Simulation summary

We ran r2SCAN shifted to the HSE06 gap on trigonal AcFeIO6 (P312) and found that its refractive index perpendicular to the c axis at 589 nm is 0.56 and its refractive index at 589 nm for light polarized along c is 1.94. When orthorhombic Mg3Sn3Zn (Cmmm) is calculated with DFT (r2SCAN), the free-carrier plasma frequency is 6.60 eV, the r.m.s. Fermi speed is 10.1 ×10⁵ m/s, the product of electrical resistivity ρ and carrier mean free path λ is 12.2 ×10⁻¹⁶ Ω m², the lowest plasma frequency ω_p is 6.51 eV, the ħω_p (max) is 6.73 eV and the best-axis ρλ is 11.8 ×10⁻¹⁶ Ω m².